KNa2Cu3P2 (#166); DD-r2SCANH with spin-orbit coupling; calculated band gap 1.24 eV
K2LaTh5O11N (Cm); DFT-HSE06; calculated band gap 3.93 eV
NbSiP (#62); DFT-r2SCAN; calculated band gap 0.00 eV
Ca5TeSe3S (R3m); HSE06+D3; calculated band gap 2.01 eV